DFT results

We ran DFT (PBEsol) on monoclinic yttrium scandium telluride (Y2ScTe4) (C2/m) and found that its bulk modulus K is 44 GPa.
We ran r2SCAN+rVV10 on CaCu5-type SrPt5 and found that its bulk modulus K is 185 GPa.
We ran DFT (r2SCAN) on cubic TbZrPt6 intermetallic (Fm-3m) and found that its bulk modulus K is 215 GPa.
When Y4Mg3Ir2 (P2/m) is calculated with DFT (r2SCAN), the bulk modulus K is 53 GPa.